| crystal | space group | case | method | result |
|---|---|---|---|---|
| half-Heusler ScPtSb | - | temperature: 300, mass of: Sc, mass: 12.0 | Boltzmann equation in r2SCAN, with Sc's mass set to 12 | average lattice thermal conductivity at room temperature (BTE, r2SCAN) with the atomic mass of one element changed 15.12 W/mK; phonon thermal conductivity κ_ph in the highest-κ direction at room temperature, from the Boltzmann equation with r2SCAN and a modified mass for one element 15.12 W/mK; lattice thermal conductivity along the least conductive direction at room temperature (BTE, r2SCAN, one element's atomic mass modified) 15.12 W/mK; r2SCAN-BTE phonon thermal conductivity anisotropy factor (highest/lowest direction) at room temperature after changing the atomic mass of one element 1.00; isotopically pure average lattice thermal conductivity at room temperature (r2SCAN, BTE, one element's mass changed) 15.32 W/mK; mean fractional linewidth ⟨Γ/ω⟩ at room temperature from the phonon BTE (r2SCAN, one element assigned a different mass) 0.36 % |
| MnFe14Al | Cmmm | - | DFT (r2SCAN) | density ρ 7.50 g/cm³; ΔE vs. competing phases 37 meV atom⁻¹; cohesive energy per atom 4.52 eV atom⁻¹; D(E_F) 0.69 per eV per atom |
| LaNi2Al3 | P6/mmm | spin-orbit: if heavy | anisotropic Eliashberg theory in r2SCAN | superconducting transition temperature from anisotropic Eliashberg theory in r2SCAN, including any correction for spin-orbit coupling 2.3 K |
| ordered Mg0.75Hg0.25Te | P-43m | - | r2SCAN+rVV10 | theoretical E_g 1.56 eV |
| YSc2N3 | P-3m1 | - | phonons at Γ and the response to a field (r2SCAN) | static relative permittivity supplied to AMSET 59.2; effective polar phonon frequency in energy units 76 meV |
| n = 3 Ruddlesden-Popper Ca4Ti3O10 | - | - | hybrid DFT (HSE06) | theoretical E_g 4.02 eV |
| AuSi | Cmcm | - | HSE06, intrinsic part, bands filled at 300 K | σ_SH (HSE06) 0 ħ/e S/cm; HSE06 intrinsic SHC for a spin current polarized along its flow direction 7 ħ/e S/cm |
| CuAlS2 | R-3m | wavelength: 250, thickness: 2000, diameter: 50, bias: 3, gap: HSE06, bands: semilocal | a photodiode's simulation (drift-diffusion, with HSE06's gap and AMSET on r2SCAN's bands) | bandwidth (BW) as a photodiode 8.85 GHz; quantum efficiency under 250 nm illumination 100 %; efficiency-bandwidth product 8.85 GHz; saturation photocurrent per unit area 393.8 A/cm² |
| clinopyroxene ZnSiO3 | - | - | hybrid DFT (HSE06) | theoretical E_g^dir 5.70 eV |
| ZrSe5 | Cmcm | - | optB86b-vdW | total magnetic moment per atom 0.00 μB per atom |
| CsTe4Se2 | P1 | - | AMSET without the carriers' screening of phonons (r2SCAN's bands fitted to HSE06's, with spin-orbit coupling) | hole mobility at 600 K (AMSET) 1 cm² V⁻¹ s⁻¹; AMSET power factor S²σ at optimal hole doping at 600 K 1.2 μW/(cm K²); AMSET-predicted Seebeck coefficient α at n_h = 10¹⁹ cm⁻³ and T = 600 K 456 uV/K; ZT_max (p-type, T = 600 K, κ_ph assumed) 0.07; AMSET hole mobility along the second-best axis at 600 K 1 cm² V⁻¹ s⁻¹; hole POP scattering rate at 600 K (undoped crystal) 474.5 per ps |
| ScZr3O | Pm-3m | - | DFT (r2SCAN) | volume 18.8 Å³/atom |